DFT results

Q: What does r²SCAN+rVV10 give for one NO molecule in non-crystalline As2Se3 (at one cell's bottleneck, centred 2.4 Å from the nearest atom of the undisturbed glass, closest contact N to Se 2.61 Å, at the transition state) (remark: a learned potential made the glass; the search can miss sites where the gas takes an electron or reacts)?
A: The net charge of the molecule from Bader analysis is -0.19 e, the fraction of the free-molecule spin retained on the molecule is 0.85, the bond length of the molecule is 1.178 Å, the displacement of the most displaced atom of the amorphous host is 1.02 Å and the host strain energy is 0.50 eV.

Task: estimate the r²SCAN+rVV10 result for one H2O molecule in non-crystalline GeS2 (at one cell's lowest site, centred 2.49 Å from the nearest atom of the undisturbed glass, closest contact O to Ge 1.94 Å, at rest) (remark: a learned potential made the glass).
Answer: net charge of the molecule from Bader analysis 0.01 e, internuclear distance of the longest bond in the molecule 1.027 Å, displacement of the most displaced atom of the amorphous host 0.49 Å and host strain energy 0.33 eV